* sapphire (alumina), Cl_O–Oᵢ center, charge 0, spin 1/2, about C1 symmetry, nucleus: O with 3 Al at 1.84 to 1.95 Å and 1 O at 1.86 Å, part of the defect and with the most spin: PBEsol on HSE06 geometries (remark: this charge is never the stable one) isotropic hyperfine parameter a for ¹⁷O -47.5 MHz, anisotropic ¹⁷O hyperfine coupling constant b (A∥ = a + 2b) -78.6 MHz, CQ(¹⁷O) -5.36 MHz, integrated spin magnetization in the atom's Voronoi volume 0.454 electrons
* m-hafnium oxide, Ca_Hf–F_O center, charge 0, spin 1/2, on the O site with 3 Hf at a mean 2.08 Å, about C1 symmetry, nucleus: O with 2 Hf at 2.04 to 2.12 Å, 1 O at 2.13 Å and 1 Ca at 2.35 Å, with the most spin: hybrid DFT (HSE06) (remark: this charge is never the stable one) isotropic hyperfine parameter a for ¹⁷O -46.8 MHz, anisotropic ¹⁷O hyperfine coupling constant b (A∥ = a + 2b) -97.4 MHz, CQ(¹⁷O) -10.7 MHz, nuclear quadrupole coupling asymmetry η 0.26, integrated spin magnetization in the atom's Voronoi volume 0.613 electrons, s contribution to the site's PAW-sphere spin magnetisation 0.010 electrons
* m-zirconia, Os_Zr center, charge -1, spin 1/2, about C1 symmetry, nucleus: O with 3 Zr at 2.14 to 2.29 Å and 1 Os at 2.21 Å, 2.21 Å from the atom with the most spin: r2SCAN on HSE06 geometries (remark: in a test radical the isotropic part was over 25% off the all-electron value) isotropic hyperfine parameter a for ¹⁷O -6.44 MHz, anisotropic ¹⁷O hyperfine coupling constant b (A∥ = a + 2b) -2.54 MHz